{"formula": "Ge3C", "sg": "P63mc", "case": "neutral Ge vacancy (next to 1 C), 32-atom cell, C-rich", "xc": "revTPSS", "remark": "doubtful: it includes the strain energy of another functional's geometry", "defect formation energy [eV]": 0.78}
{"formula": "magnesium hafnium oxide (MgHfO₃)", "sg": "R-3, rhombohedral", "xc": "MACE-MPA-0 (machine-learned potential)", "E_form [eV atom⁻¹]": -3.33}
{"formula": "α-SnS", "sg": "Pnma, orthorhombic", "xc": "DFT-LDA", "remark": "doubtful: it includes the strain energy of another functional's geometry", "E_form [eV atom⁻¹]": -0.53, "observed": "formation enthalpy = -100 kJ/mol (298 K)"}
{"formula": "Tl2Ga2Se2TeS", "sg": "Fmm2", "xc": "r2SCAN meta-GGA", "remark": "doubtful: it includes the strain energy of another functional's geometry", "E_form [eV atom⁻¹]": -0.62}